Li₂PbGeTe₄ (I4̄2m) by r2SCAN+rVV10 → ρ 5.69 g cm⁻³, atomization energy per atom 3.10 eV/atom
intermetallic YNbRu₂ (Fm3̄m) by r²SCAN → ρ 9.19 g cm⁻³, energy above the convex hull of competing phases 68 meV atom⁻¹, atomization energy per atom 6.09 eV/atom, density of states at the Fermi level 0.17 per eV per atom
Co2Pt6B (Fm-3m) by r²SCAN → ρ 16.87 g cm⁻³, energy above the convex hull of competing phases 62 meV atom⁻¹, atomization energy per atom 5.64 eV/atom, density of states at the Fermi level 0.54 per eV per atom
lanthanum rhodium oxide La₂RhO₄ (I4/mmm) by r²SCAN → ρ 7.30 g cm⁻³, energy above the convex hull of competing phases 270 meV atom⁻¹, atomization energy per atom 6.14 eV/atom, density of states at the Fermi level 0.10 per eV per atom
LiB4 (Cmmm) by r²SCAN → ρ 1.79 g cm⁻³, energy above the convex hull of competing phases 68 meV atom⁻¹, atomization energy per atom 5.43 eV/atom, density of states at the Fermi level 0.01 per eV per atom
Ti7V8BO28 (P1) by r2SCAN+U → ρ 3.94 g cm⁻³, energy above the convex hull of competing phases 100 meV atom⁻¹
intermetallic Y₂NiRu (Fm3̄m) by r²SCAN → ρ 7.20 g cm⁻³, energy above the convex hull of competing phases 13 meV atom⁻¹, atomization energy per atom 5.14 eV/atom, density of states at the Fermi level 0.35 per eV per atom
Bi₂OSe₂ (P4/nmm) by r2SCAN+D4 → ρ 8.20 g cm⁻³, energy above the convex hull of competing phases 30 meV atom⁻¹